Simulation summary

When the (010) surface of Ca7Pd2Au2 (space group Imm2, no. 44) (film 22.9 angstroms in thickness) is calculated with DFT-PBEsol, the γ_surf is 0.78 J m⁻².
When the (11-20) surface of CaYPt4In2 (space group P-6m2, no. 187) (film 9.1 angstroms in thickness) is calculated with HSE12 (remark: doubtful: it includes the strain energy of another functional's geometry), the γ_surf is 1.19 J m⁻².
We ran PBEsol+D3(BJ) on the (010) surface of In2Ga3P2Sb3 (space group Cm, no. 8) (film 8.5 angstroms in thickness) (remark: doubtful: it includes the strain energy of another functional's geometry) and found that its γ_surf is 0.79 J m⁻².
We ran SCAN on the (010) surface of barium disulfide (space group C2/c, no. 15) (film 4.7 angstroms in thickness) (remark: doubtful: it includes the strain energy of another functional's geometry) and found that its γ_surf is 0.48 J m⁻².
We ran HISS on the (010) surface of La2ZnPtO6 (space group P2_1/c, no. 14) (film 8.6 angstroms in thickness) (remark: doubtful: it includes the strain energy of another functional's geometry) and found that its γ_surf is 1.55 J m⁻².
We ran MACE-MPA-0 (machine-learned potential) on the (110) surface of Ni3Te2Se4 (space group C2/m, no. 12) (film 7.2 angstroms in thickness) and found that its γ_surf is 0.59 J m⁻².
We ran PET-MAD-S 1.6 (machine-learned potential) on the (010) surface of Rb2AgNbS4 (space group Fddd) (10.1 Å film) and found that its γ_surf is 0.27 J m⁻².
We ran MACE-MPA-0 (machine-learned potential) on the (11-20) surface of CoNi2Zn (space group R-3m) (6.3 Å film) and found that its γ_surf is 2.01 J m⁻².
When the (010) surface of Li2NbO3 (space group C2/m) (13.2 Å film) is calculated with hybrid DFT (HSE06), the γ_surf is 1.68 J m⁻².
We ran SevenNet-l3i5 (machine-learned potential) on the (010) surface of KGeF2Cl (space group P2_1/m, no. 11) (film 8.8 angstroms in thickness) and found that its γ_surf is 0.15 J m⁻².
When the (010) surface of HfCoSi (space group Pnma, no. 62) (film 5.7 angstroms in thickness) is calculated with hybrid DFT (HSE06) (remark: doubtful: it includes the strain energy of another functional's geometry), the γ_surf is 2.60 J m⁻².
When the (100) surface of MgCu2SiSe4 (space group I-42m, no. 121) (film 8.5 angstroms in thickness) is calculated with PET-OMat-S (machine-learned potential) (remark: doubtful: the cells may differ in a second way, such as a distortion that only some of them made, so their differences needn't come from the stated change), the γ_surf is 0.70 J m⁻².